Computed values

| formula | symmetry | case | theory | remark | substitution energy [eV] |
|---|---|---|---|---|---|
| monoclinic Y2ScIn3Se6 | C2/m | Pb-on-In substitution (site 2 of 2), 1 in every 12 substituted | MS1 | doubtful: it includes the strain energy of another functional's geometry | 1.02 |
| L12 TaCo3 | Pm-3m | In-on-Co substitution, 1 in every 24 substituted | HSE06 | - | 1.22 |
| CaRuBN | P4/nmm | P substituting for N, 1 in 8 | LDA | doubtful: it includes the strain energy of another functional's geometry | 0.38 |
| stannite CZGeSe | - | As-on-Se substitution, 1 in every 16 substituted | r²SCAN+D3(BJ)+SOC | doubtful: it includes the strain energy of another functional's geometry | 0.92 |
| tetragonal TiTaC2 | I41/amd | Si-on-C substitution, 1 in every 16 substituted | SevenNet-0 (machine-learned potential) | - | 2.88 |
| trigonal Cu2GaAlO4 | P-3m1 | Sn-on-Ga substitution, 1 in every 4 substituted | PBEsol | - | 2.90 |
| trigonal Cd2STe | P3m1 | Sb-on-S substitution (site 2 of 3), 1 in every 9 substituted | PBEsol | - | 1.91 |
| trigonal molybdenum mononitride | P31c | Zr-on-Mo substitution (site 1 of 2), 1 in every 16 substituted | HSE06 | - | -1.77 |
| monoclinic AsS2 | P21 | Ga-on-S substitution (site 3 of 8), 1 in every 16 substituted | LDA | doubtful: it includes the strain energy of another functional's geometry | 0.75 |
| rhombohedral Mg2ScTi3S8 | R-3m | As-on-S substitution (next to 1 Mg and 3 Ti), 1 in every 16 substituted | SevenNet-l3i5 (machine-learned potential) | - | 1.40 |
| orthorhombic Sc4As3Te | Cmmm | I-on-Te substitution, 1 in every 4 substituted | OFR2 | doubtful: it includes the strain energy of another functional's geometry | 0.80 |
| HfPt2S3Se3 | P3m1 | Sb substituting for Se (site 2 of 3), 1 in 12 | HSE06+D3(BJ) | doubtful: it includes the strain energy of another functional's geometry | 2.61 |
| orthorhombic Ba2Zn4Ga3Ge | C222 | Al-on-Ga substitution (5-fold site), 1 in every 9 substituted | HSE06 | - | 0.38 |
| tetragonal magnesium germanium nitride | I-42d | As-on-N substitution, 1 in every 20 substituted | AM05 | doubtful: it includes the strain energy of another functional's geometry | 2.80 |
| CuTa2O6 | Immm | Ag substituting for Cu (site 2 of 2), 1 in 4 | PBEsol | doubtful: the cell isn't fully relaxed | 1.14 |
| triclinic Ag2HPS4 | P1 | Si-on-P substitution, 1 in every 4 substituted | PET-OMat-S (machine-learned potential) | - | -0.75 |
| FePSe | P21/c | Si substituting for P, 1 in 12 | WC | doubtful: it includes the strain energy of another functional's geometry | 0.81 |
| tetragonal Ag6GeSO8 | I41/amd | Cd-on-Ag substitution (4-fold site), 1 in every 12 substituted | mBEEF | doubtful: it includes the strain energy of another functional's geometry | -0.98 |
| AgAlO2 | P63/mmc | Fe substituting for Ag, 1 in 8 | r²SCAN+rVV10 | - | 0.47 |
| filled skutterudite CaFe4Sb12 | - | Ge-on-Sb substitution, 1 in every 24 substituted | PET-OMat-S (machine-learned potential) | - | 0.53 |
| cubic ScZrGa4 | F-43m | Ti-on-Zr substitution, 1 in every 4 substituted | MS1 | doubtful: it includes the strain energy of another functional's geometry | 0.68 |
| monoclinic Pb3SSe2 | C2/c | Cl-on-S substitution, 1 in every 6 substituted | PBEsol | doubtful | -0.41 |
| orthorhombic dicalcium stannate | Pbam | Pt-on-Sn substitution, 1 in every 4 substituted | HSE06 | doubtful: it includes the strain energy of another functional's geometry | 3.50 |
| Cu4In | C2/c | Sn substituting for In, 1 in 6 | LDA | doubtful: it includes the strain energy of another functional's geometry | 0.20 |
| orthorhombic LaRu2Sb2 | Cmme | Mn-on-Ru substitution (5-fold site), 1 in every 12 substituted | HSE06 | - | 0.78 |
| cubic MgHfNiZn | F-43m | Cd-on-Mg substitution, 1 in every 8 substituted | r²SCAN+SOC | - | 0.25 |
| Rh10GeAs4 | C2/m | Ag substituting for Rh (site 4 of 5), 1 in 30 | PBEsol | - | 0.66 |
| chalcopyrite copper aluminium disulphide | - | Te-on-Al substitution, 1 in every 8 substituted | PBEsol+D3(BJ) | doubtful: it includes the strain energy of another functional's geometry | 4.39 |
| tetragonal dicobalt boride | I4/mcm | Sb-on-Co substitution, 1 in every 16 substituted | HSE06 | - | 1.75 |
| triclinic La6Sn2Te3S | P-1 | Sr-on-La substitution (next to 2 S, 1 Sn and 3 Te), 1 in every 18 substituted | BEEF-vdW | doubtful: it includes the strain energy of another functional's geometry | -0.06 |
| chalcopyrite silver gallium ditelluride | - | Al-on-Ag substitution, 1 in every 8 substituted | HSE06 | doubtful: it includes the strain energy of another functional's geometry | 1.69 |
| tetragonal Au3Ag | I4/mmm | Li-on-Au substitution (site 1 of 2), 1 in every 24 substituted | r2SCAN | - | -1.04 |